Simulation summary

Within hybrid DFT (HSE06), rhombohedral CuGeAsS(11-20) in R3m (9.6 Å thick layer) is found to have a calculated bandgap of 0.8 eV. The (110) surface of Ca2Pd3 in Cmce (9.4 Å film) was studied in hybrid DFT (HSE06), where its density of electronic states g(E) within roughly 0.2 eV on either side of the Fermi level equals 0.301 states/eV per atom. monoclinic Ga2Al2NP3(010) in Cm (7.3 Å thick layer) was studied in DFT-PBEsol, where its specific surface energy equals 0.8 J/m². orthorhombic HfZr2Ti3Sn3 in Amm2 was studied in DFT (r2SCAN), where its mass per unit volume equals 7.665 g/cm3, its ⟨dNN⟩ equals 2.827 Å, its unit-cell edge length a equals 3.866 Å, its b lattice parameter equals 12.91 Å, its c equals 7.475 Å and its average distance between Zr and its 11 nearest neighbours equals 3.131 Å. tetragonal RbK2OsO4(100) in I-4m2 (6.3 Å thick layer) was studied in hybrid DFT (HSE06), where its magnetization M equals 0.1 μB/atom. rhombohedral MnPtF6(10-10) in R-3 (6.0 Å thick layer) was studied in hybrid DFT (HSE06) (remark: not the ground state), where its EA equals 7.6 eV. Within HISS, rhombohedral PdNiCu2(10-10) in R-3m (6.7 Å thick layer) (remark: doubtful: it includes the strain energy of another functional's geometry) is found to have a specific surface energy of 1.3 J/m². Within DFT (r2SCAN), orthorhombic WTi2VO8 in Cmmm (remark: not the ground state) is found to have a unit-cell edge length a of 6.523 Å, a b lattice parameter of 6.603 Å and a c of 5.940 Å. orthorhombic CsYbI3 in Pnma was studied in DFT (r2SCAN), where its atomic volume equals 46 A^3/atom. Within r²SCAN+rVV10, a neutral missing Zn atom (site 1 of 2) in rhombohedral CdZn3O4 in R-3m (supercell size: 32 atoms, reference: pure elements) is found to have a defect formation enthalpy ΔHf of 5.0 eV. Within PET-OMat-S (machine-learned potential), neutral interstitial C in trigonal Mg3Y3CuZnGa in P3 (supercell size: 27 atoms, reference: pure elements) is found to have a defect formation enthalpy ΔHf of 0.4 eV. A neutral missing Ta atom (next to 12 Co and 4 Ta) in tetragonal TiTa3Co8 in P-4m2 (cell size N_atoms = 24) was studied in PBEsol+DMFT, where its largest screened d-shell local moment in the paramagnetic phase equals 0.314 μ_B and its max. d-shell μ_inst equals 1.619 μ_B. Within r²SCAN+D3(BJ), monoclinic Hf3TiS4Se4 in Cm is found to have an E_form of -1.6 eV per atom. A (001) film of LaBiO4 (about 10 Å thick (on the ordered crystal's own axes), with S for the outermost O) was studied in hybrid DFT (HSE06), where its EA equals 5.3 eV. Within PET-OMAD-S (machine-learned potential), Zr6C2N in P42/mnm is found to have a G_VRH of 75.79 GPa, a VRH-averaged elastic modulus E of 195.8 GPa, a c11 of 205.0 GPa, a c12 of 155.9 GPa, a c13 of 94.41 GPa and a c33 of 315.6 GPa. WMoGe2Si2 in P4/mmm was studied in DFT-PBEsol, where its E_form equals -0.3 eV per atom.